Si(111), with one Cl on each top Si atom, etch step (*Si)SiCl3 + HCl(g) → *SiH + SiCl4(g) (HCl breaking the last Si-Si back bond; once the site has reacted with 2 HCl), 1.15 nm² cell; r2SCAN+rVV10 (remark: includes the strain of a crowded layer); equilibrium length of the newly formed Si-H bond in the optimized product structure: 1.47 Å